Simulation summary

With PET-OMat-S (machine-learned potential), we obtain for MgPb4S2Se3 [R-3m] an enthalpy of formation of -0.7 eV/atom.

Calculations on ZnCu4Zr [F-43m] with SCAN (remark: doubtful: it includes the strain energy of another functional's geometry) yield an enthalpy of formation of -0.2 eV/atom.